tetragonal (P42/nmc) HfO2 with Zr on 75% of the cation sites, with the dopants filling adjacent cation planes in turn, normal to the polar phase's c axis, stress-free, Zr24Hf8O64 cell
functional: r2SCAN+rVV10
remark: this method missed its lab check
ΔE relative to the polar Pca2_1 phase: 40.5 meV per formula unit

aluminum and tantalum co-doped tetragonal-phase ZrO2 (P42/nmc), at 12.5% and 12.5% of cation sites, respectively, 0 GPa, Zr24Al4Ta4O64 quasirandom supercell, single configuration
functional: LDA
remark: the same calculation in r2SCAN+rVV10 missed its lab check; the tetragonal cell is distorted, and is tetragonal only on average
ΔE relative to the polar Pca2_1 phase: -25.3 meV per formula unit

monoclinic (P21/c) HfO2 with B on 12.5% of the cation sites and compensating vacancies on 3.12% of the O sites, stress-free, one quasi-random Hf28B4O62 cell
functional: LDA
remark: not checked against measurements
ΔE relative to the polar Pca2_1 phase: -62.6 meV per formula unit

orthorhombic antipolar HfO2 (space group No. 61, Pbca) containing lutetium on 12.5% of its cation sites and charge-balancing oxygen vacancies on 3.12% of its O sites, 0 GPa, Hf28Lu4O62 quasirandom supercell, single configuration
functional: r²SCAN
remark: not checked against measurements
ΔE relative to the polar Pca2_1 phase: -4.3 meV per formula unit

(La, F)-codoped ZrO2 in the antipolar Pbca structure (12.5% cation and 6.25% anion substitution, respectively), 0 GPa, Zr28La4O60F4 quasirandom supercell, single configuration
functional: HSE06 on r2SCAN+rVV10 geometries
remark: not checked against measurements
ΔE relative to the polar Pca2_1 phase: 2.4 meV per formula unit

P21/c monoclinic HfO2 with 6.25% Y and 3.12% Ce cation-site substitution and 1.56% compensating O-site vacancies, 0 GPa, Hf29Y2CeO63 quasirandom supercell, single configuration
functional: PBEsol
remark: not checked against measurements
ΔE relative to the polar Pca2_1 phase: -38.7 meV per formula unit

antipolar orthorhombic (Pbca) HfO2 with Al on 6.25% of the cation sites and compensating vacancies on 1.56% of the O sites, with the dopants filling adjacent cation planes in turn, normal to the polar phase's c axis, variable-cell relaxation to zero stress, Hf30Al2O63 supercell
functional: LDA
remark: not checked against measurements
ΔE relative to the polar Pca2_1 phase: -8.3 meV per formula unit

antipolar orthorhombic (Pbca) ZrO2 with Y on 6.25% of the cation sites and Ta on 6.25% of the cation sites, stress-free, one quasi-random Zr28Y2Ta2O64 cell
functional: HSE06 on r2SCAN+rVV10 geometries
remark: not checked against measurements
ΔE relative to the polar Pca2_1 phase: -7.7 meV per formula unit

scandium and tantalum co-doped tetragonal-phase ZrO2 (P42/nmc), at 12.5% and 12.5% of cation sites, respectively, 0 GPa, Zr24Sc4Ta4O64 quasirandom supercell, single configuration
functional: PBEsol
remark: the same calculation in r2SCAN+rVV10 missed its lab check
ΔE relative to the polar Pca2_1 phase: 34.9 meV per formula unit

monoclinic P21/c ZrO2 with 3.12% cation-site Mn doping and 1.56% of O sites vacant for charge compensation, 0 GPa, Zr31MnO63 quasirandom supercell, single configuration
functional: r²SCAN
remark: not checked against measurements
ΔE relative to the polar Pca2_1 phase: -46.2 meV per formula unit

antipolar orthorhombic (Pbca) Hf0.5Zr0.5O2 with Nb on 12.5% of the cation sites and N on 6.25% of the anion sites, stress-free, one quasi-random Hf14Zr14Nb4O60N4 cell
functional: LDA
remark: not checked against measurements
ΔE relative to the polar Pca2_1 phase: -7.0 meV per formula unit

m-phase HfO2 (P21/c) containing gallium at 12.5% and tantalum at 12.5% of all cations, 0 GPa, Hf24Ga4Ta4O64 quasirandom supercell, single configuration
functional: r2SCAN+rVV10
remark: not checked against measurements
ΔE relative to the polar Pca2_1 phase: -47.6 meV per formula unit

t-ZrO2:Al (P42/nmc) with 18.8% Al on the cation sublattice and 4.69% charge-compensating V_O on the O sublattice, 0 GPa, Zr26Al6O61 quasirandom supercell, single configuration
functional: r2SCAN+rVV10
remark: this method missed its lab check; the polar phase is strongly distorted; the tetragonal cell is distorted, and is tetragonal only on average
ΔE relative to the polar Pca2_1 phase: -86.1 meV per formula unit

ZrO2 with the monoclinic P21/c structure and 18.8% cationic substitution by Sn, 0 GPa, Zr26Sn6O64 quasirandom supercell, single configuration
functional: PBEsol
remark: not checked against measurements
ΔE relative to the polar Pca2_1 phase: -36.7 meV per formula unit

antipolar orthorhombic (Pbca) ZrO2 with Lu on 3.12% of the cation sites and Nb on 3.12% of the cation sites, stress-free, one quasi-random Zr30LuNbO64 cell
functional: r²SCAN
remark: not checked against measurements
ΔE relative to the polar Pca2_1 phase: -9.9 meV per formula unit

Hf0.25Zr0.75O2 with the monoclinic P21/c structure and 6.25% cationic substitution by Ge, 0 GPa, Zr23Hf7Ge2O64 quasirandom supercell, single configuration
functional: LDA
remark: not checked against measurements
ΔE relative to the polar Pca2_1 phase: -37.5 meV per formula unit